First-principles data

| formula | symmetry | system | method | remark | result |
|---|---|---|---|---|---|
| w-AlN | - | substitutional magnesium impurity at the aluminum site adjacent to a substitutional yttrium impurity at the aluminum site, charge +1, spin 1, about C1 symmetry, nucleus: Al with 4 N at 1.85 to 1.91 Å, 1.91 Å from the atom with the most spin | PBEsol on HSE06 geometries | - | quadrupole coupling constant C_Q(²⁷Al) 5.55 MHz; Voronoi atomic spin population ρ 0.002 electrons |
| reaction Sc(Me-amd)Cp2(g) + 4 Al(CH3)3(g) → Al3Sc(s) + AlCp(g) + 19/2 C2H4(g) + 2 HCN(g) + 5 H2(g) | - | Me-amd: N,N'-dimethylacetamidinate | ωB97M-V with measured sublimation enthalpies and rev-vdW-DF2's formation energy of the solid | this method missed its lab check | ΔH_rxn(298 K) 12.65 eV |
| the reaction MoF6* → MoF5* + F* on Si-terminated Mo3Si(110) precovered with 7.4 Cl per nm² | - | 1.35 nm² cell | r²SCAN+rVV10//rev-vdW-DF2 | the same calculation in rev-vdW-DF2 missed its lab check on clean surfaces' barriers; the layer rearranges into a higher form than its reference, and a lower one may exist | activation energy from the adsorbed reactant 0.15 eV |
| cubic SrTiO3 (Pm-3m) with W on 6.25% of the Ti sites (1.0×10²¹ cm⁻³) | - | periodic array of neutral dopants, at the undoped r2SCAN lattice, no spin-orbit coupling | LAK on r²SCAN geometries | not checked against measurements | doping-induced valence band edge shift (aligned at the host cores) -0.114 eV; band-unfolding weight of the VBM state 98 %; tungsten character of the valence band edge 0.0 %; ΔE_CBM (doped minus undoped, host cores aligned) -0.044 eV; CBM spectral weight 82 %; W share of the CB edge 16 % |
| SiO2 on Si0.5Ge0.5(001) strained to Si | - | Si dangling bond (backed by two Si and one Ge, a centre of the Pb family) near the interface, 0.9 Å into the Si0.5Ge0.5 from interface 1, total charge 0, reaction: Si• + NH3 → Si-NH2 + H | HSE06 + transition-state theory with a kT/h prefactor | one path at one site in one model; the bonds that change differ from those named; the released atom ends up bonded, not free; may include a change elsewhere in the stack; the products have a lower arrangement; not checked against measurements | decadic logarithm of the ZPVE-corrected rate constant of the reverse reaction in s⁻¹ at 125 °C 6.3; decadic logarithm of the ZPVE-corrected rate constant of the reverse reaction in s⁻¹ at 400 °C 9.2 |
| tetragonal rutile SnO2 | - | oxygen vacancy defect, total magnetic moment 0 μB for q = +2 and 1 μB for q = +1 | DD-r²SCAN | such values missed their lab check | structural relaxation energy of the q = +2 state from the atomic positions of the q = +1 state 1.03 eV; dimensionless Huang–Rhys coupling constant S for the defect relaxing in charge state +2 from its charge +1 geometry 33; ħΩ (charge +2, +2/+1 configuration coordinate) 25 meV; ħΩ (charge +1, +2/+1 configuration coordinate) 24 meV; emission linewidth at 0 K for hole capture by the +1 charge state 0.49 eV |
| the aqueous cleavage of the Si-N bond of SiF3-NHCH3 (a cluster model of SiCN) by H3PO4 | - | 3 further explicit waters, etchant at 1 mol/L, associative path | r²SCAN-D4/SMD//B3LYP-D4 | this method missed its lab check; in ωB97M-V/SMD it lies below a neighboring minimum, so is no barrier from that side | ΔG(isolated reactants → H-transfer TS4) at 25 °C -73.5 kJ/mol |
| H3O⁺-assisted cleavage of the Hf–O bond by HF in water for the HfF3-OHf(OH)3 cluster model of HfO2 | - | via initial addition of the incoming ligand to the metal, 1 M etchant as a preformed complex, 3 added explicit waters | LC-ωPBE-D3(BJ)/SMD//B3LYP-D4 | this method missed its lab check; a structure keeps a stray imaginary mode; includes the metal's uptake of water; the metal may hold too few waters; forms with a further bridge, which can be much lower, were left out | G(reactant complex) − G(separated reactants) at 25 °C -155.5 kJ/mol |
| a-InZnO (In:Zn = 1:5) | - | H atom (of a hydroxyl; nearest O at 1.025 and 1.49 Å; its O has Zn at 1.94 Å (which has 4 O), In at 2.02 Å (4 O)) at an O vacancy holding two H (charge +2; as one H on metal and a hydroxyl; the missing O was bonded to 2 In and 2 Zn; nearest metals Zn at 1.9 Å, Zn at 1.9 Å, In at 2.6 Å, In at 2.9 Å and Zn at 3.3 Å) | LAK on r²SCAN geometries | such values missed their lab check, which had only other elements; a learned potential made the glass | C_Q(²H) 0.138 MHz; asymmetry parameter of the nuclear quadrupole interaction 0.22 |
| a-GaZnO (Ga:Zn = 1:1) | - | Ga atom (bonded to 4 O at 1.81 to 1.88 Å), quenched sample no. 3, free of defects | HSE06 on r²SCAN geometries | such values missed their lab check; a learned potential made the glass | ⁷¹Ga quadrupole coupling C_Q (eQV_zz/h) -7.0 MHz |
| Ru(0001) (clean) | - | band of the antisymmetric deformation of CH3 bonded to N (the higher in wavenumber of 2 such; one mode per cell) at the reacting site after the step NMe2* → MeN=CH2* + H* (earlier: NMe2 is adsorbed alone), 1.0 nm² per periodic cell | r²SCAN+rVV10 | such values missed their lab check in r2SCAN+rVV10; the product may have lower forms | harmonic frequency 1463 cm⁻¹; harmonic frequency of the deuterated isotopologue (D replacing H) 1059 cm⁻¹ |
| rocksalt ZrN | Fm-3m, #225 | substitutional beryllium impurity at the zirconium site | r²SCAN | not checked against measurements | trace of the relaxation volume tensor -3.8 Å3; strain derivative of the formation energy under tensile biaxial strain in the (001) plane 99 meV/%; ∂E_form/∂ε for [100] uniaxial loading with free lateral relaxation, tensile strain positive 41 meV/% |
| Ge(100)-(2×1), with one H on each dimer atom, after replacing 0.8 H per nm² by Cl | - | reaction H(surface) + HCl(g) → Cl(surface) + H2(g), 1.28 nm² cell | rev-vdW-DF2//r²SCAN+rVV10 | r2SCAN+rVV10 missed its lab check on metals | average reaction energy from zero to this coverage -0.71 eV |
| bare RuAl(110) | - | ordered monolayer of the phosphonic acid C2H7O3P (R-PO(OH)2 → RPO3H* + ½ H2, R = ethyl), 3.19 molecules per nm², 2 per cell | optB88-vdW on rev-vdW-DF2 geometries | not checked against measurements; r2SCAN+rVV10's magnetism here may be an artefact | reaction energy per molecule relative to the uncoated surface and gas-phase molecules (negative = favorable) -2.27 eV |
| bare Mo(110) | - | C atom (in C14H20HfO; bonded to H, 2 C and Hf; one of 3 alike) of reacted Hf(MeCp)2Me(OMe) (rearranged), coverage 0.65 per nm² | RPBE ΔSCF on r²SCAN+rVV10 geometries | not checked against measurements; other products may be lower | core-level C 1s binding-energy shift (relative to C bonded to H, 2 C and Hf in gaseous Hf(MeCp)2Me(OMe), a weighted mean over 8 such atoms, after adding the adsorbate-free surface's work function) -0.70 eV |
| clean Rh(111) surface after uptake of 5.4 O atoms/nm² | - | 0.75 nm² slab cell | RPBE//r²SCAN+rVV10 | r2SCAN+rVV10 missed its lab check on level shifts; r2SCAN+rVV10's magnetism here may be an artefact | WF 5.61 eV; shift in work function (ΔΦ) caused by the surface modification 0.62 eV |